Simulation summary

crystal; symmetry; method; E_f [eV per atom]
SrMn2P4; I4/mmm; DFT-r2SCAN; -0.61
ordered Zr₀.₅Ti₀.₅SiSe; P4mm, No. 99; DFT-r2SCAN; -1.06
Fe₃Ni₁₃; Amm2, No. 38; DFT-r2SCAN; -0.02
Ru₂ZrGe; Fm3̄m, No. 225; DFT-r2SCAN; -0.66